DFT results

Within GGA-PBEsol, the (001) surface of YP [Fm-3m] (8.4 Å film) is found to have a mean nearest-neighbour distance of 2.760 Å, a slab thickness between the outermost nuclei of 5.673 Å and a minimum atomic pair distance r_min of 2.718 Å.
the C14 Be2V(10-10) surface [P63/mmc] (11.3 Å thin film) was studied in GGA-PBE, where its D(E) averaged from about 0.2 eV below to about 0.2 eV above EF equals 0.623 states/eV per atom.
the CoNi(10-10) surface [R-3m] (5.6 Å thin film) was studied in optB88-vdW, where its D(E) averaged from about 0.2 eV below to about 0.2 eV above EF equals 1.464 states/eV per atom, its spin polarization near EF equals -79.33 % and its max. atomic spin moment ms equals 1.864 μ_B.
The Zn_Cd^0 defect (site 2 of 3) in CdZnSeTe [Cm] (supercell of 24 atoms) was studied in HSE06@PBE, where its calculated max. energy gap near EF equals 0.827 eV and its calculated HOMO-LUMO energy gap ΔEHL equals 0.827 eV.